Simulation summary

[r2SCAN+rVV10 with independent particles and G0W0's gap] NaNbTe₂ (sodium niobium telluride) (space group P6₃/mmc) (remark: on G0W0's gap): limiting solar efficiency of a film 500 nm thick = 19.4 %, absorption coefficient at 1064 nm = 0.00 per μm